Task: estimate the r2SCAN meta-GGA result for Re on In's site in bixbyite In2O3 in Ia-3 (on the In site with 6 O neighbours at a mean 2.19 Å, net spin 0 μB at charge +4 and 1 μB at charge +3) (remark: such barriers missed their lab check, and real ones can be far lower).
Answer: E_b (Marcus), electron capture, q = +4 0.26 eV

Q: What does DD-r2SCAN give for a Bi_La center in hexagonal La₂O₃ in P-3m1, #164 (net spin 1 μB at charge +1 and 0 μB at charge 0) (remark: one charge is never the lowest (negative U); the host also self-traps holes; such barriers missed their lab check, and real ones can be far lower)?
A: The hole capture barrier from Marcus theory (initial charge state 0) is 0.04 eV.

Q: What does HISS give for a nearest-neighbor Fᵢ–Pt_Si pair in Si (net spin 1 μB at charge 0 and 0 μB at charge -1, in a metastable form at charge 0) (remark: such barriers missed their lab check, and real ones can be far lower)?
A: The E_b (Marcus), electron capture, q = 0 is 0.60 eV and the hole capture barrier from Marcus theory (initial charge state -1) is 0.42 eV.

Task: estimate the r2SCAN meta-GGA result for a Zrᵢ center in monoclinic ZrO₂ in P2₁/c, #14 (net spin 0 μB at charge +2 and 1 μB at charge +1) (remark: a lower electronic state was found; such barriers missed their lab check, and real ones can be far lower).
Answer: E_b (Marcus), electron capture, q = +2 0.02 eV

Q: What does HSE06 hybrid DFT give for a Cr_Ti center in anatase TiO₂ (net spin 2 μB at charge +2 and 1 μB at charge +1) (remark: the same atoms are lower as another defect; the spin is unsure; other motions may carry the capture; from an extrapolated curve; such barriers missed their lab check, and real ones can be far lower)?
A: The E_b (Marcus), electron capture, q = +2 is 0.58 eV.

Task: estimate the HSE06 hybrid DFT result for a nearest-neighbor V_O–C_O pair in monoclinic HfO₂ (on the O site with 4 Hf neighbours at a mean 2.20 Å and the O site with 3 Hf neighbours at a mean 2.08 Å, net spin 0 μB at charge 0 and 1 μB at charge -1) (remark: such barriers missed their lab check, and real ones can be far lower).
Answer: E_b (Marcus), electron capture, q = 0 0.00 eV

Task: estimate the HSE06 hybrid DFT result for a Sb_Cd center in CdTe (net spin 1 μB at charge +2 and 0 μB at charge +1) (remark: such barriers missed their lab check, and real ones can be far lower).
Answer: E_b (Marcus), electron capture, q = +2 1.67 eV, classical hole trapping barrier from configuration-coordinate potential energy curves, defect charge +1 before capture 0.02 eV and hole capture barrier from Marcus theory (initial charge state +1) 0.02 eV

Task: estimate the HISS result for a nearest-neighbor Ti_Si–P_C pair in 4H-SiC (on the quasi-cubic site of C and the quasi-cubic site of Si, net spin 0 μB at charge +1 and 1 μB at charge 0) (remark: such barriers missed their lab check, and real ones can be far lower).
Answer: E_b (Marcus), electron capture, q = +1 0.35 eV and hole capture barrier from Marcus theory (initial charge state 0) 2.34 eV

Q: What does DD-r2SCAN give for a Na_Al center in sapphire (Al₂O₃) (net spin 1 μB at charge -1 and 0 μB at charge -2) (remark: such barriers missed their lab check, and real ones can be far lower)?
A: The hole capture barrier from Marcus theory (initial charge state -2) is 0.14 eV.

Q: What does HSE06 hybrid DFT give for a Sr_Ga center in beta-Ga₂O₃ (on the Ga site with 6 O neighbours at a mean 2.00 Å, net spin 1 μB at charge 0 and 0 μB at charge -1) (remark: the same atoms are lower as another defect; the carrier changes its orbital on the way; the host also self-traps holes; such barriers missed their lab check, and real ones can be far lower)?
A: The hole capture barrier from Marcus theory (initial charge state -1) is 0.01 eV.

Task: estimate the HSE06 hybrid DFT result for a Hᵢ center in GaP (net spin 0 μB at charge +1 and 1 μB at charge 0, in a metastable form at charge +1) (remark: one charge is never the lowest (negative U); such barriers missed their lab check, and real ones can be far lower).
Answer: E_b (Marcus), electron capture, q = +1 0.29 eV, classical hole trapping barrier from configuration-coordinate potential energy curves, defect charge 0 before capture 0.75 eV and hole capture barrier from Marcus theory (initial charge state 0) 0.39 eV

Task: estimate the HSE06 hybrid DFT result for a V_Ge center in alpha-quartz GeO₂ (net spin 1 μB at charge -1 and 0 μB at charge -2, in a metastable form at charge -1) (remark: one charge is never the lowest (negative U); the carrier changes its orbital on the way; one vibration describes it poorly; from an extrapolated curve; such barriers missed their lab check, and real ones can be far lower).
Answer: E_b (Marcus), electron capture, q = -1 0.01 eV and hole capture barrier from Marcus theory (initial charge state -2) 0.25 eV